Computed values

Ba2CdOsO6 (Fm-3m) (at 3 GPa) was studied in WC, where its density of states N(E) averaged over approximately EF ± 0.2 eV equals 0.493 states/eV per atom, its spin polarization near EF equals 88.64 % and its largest local magnetic moment (spin contribution) equals 1.147 Bohr magnetons.
Ag2Cu3 (R-3m) (+2.25% shear strain between [1-100] and [0001]) was studied in TPSS, where its density of states N(E) averaged over approximately EF ± 0.2 eV equals 0.285 states/eV per atom.
Al4Sr (I4/mmm, No. 139) (biaxially strained by -0.8% in the (100) plane) was studied in PBEsol, where its density of states N(E) averaged over approximately EF ± 0.2 eV equals 0.255 states/eV per atom, its energy difference ΔE with respect to the unstrained lattice equals 0.783 meV/atom and its mean in-plane stress σ∥ (positive = tensile) equals -0.777 GPa.
Os2ScY4Mg (R-3m, No. 166) was studied in PBEsol, where its density of states N(E) averaged over approximately EF ± 0.2 eV equals 0.844 states/eV per atom.